Simulation summary

H at the Σ5 (310)[001] symmetric tilt grain boundary in bcc Mo, 1.27 solute atoms per nm² by RPBE (remark: the same calculation in r2SCAN missed its lab check) => segregation energy from its most stable site in bulk Mo (negative if bound) (most stable site) -0.74 eV